Computed values

When randomly placed Si vacancies in dicobalt silicide (Co₂Si) (Pnma) (defect concentration 12.0 per 100 sites overall, 36% on the Si sublattice, FM starting configuration, frozen lattice, orientationally averaged, 1/ρ = 1/ρ_↑ + 1/ρ_↓) is calculated with PBEsol + Kubo-Greenwood (remark: may be somewhat high, as the method gives the perfect crystal a resistivity too; spin mixing could raise it; unreliable and perhaps mostly an artifact, as the method gives even the perfect crystal a sizable resistivity; the host has few or slow carriers, so it may be off severalfold; any ferromagnetism of this host is weak, and may not be real; the lattice partly rebuilt itself on relaxing; a cell changed shape, which a film might not allow; not fully relaxed), the ρ_res is 122 μΩ cm and the residual electrical resistivity normalized by defect concentration is 10 μΩ cm per % of sites.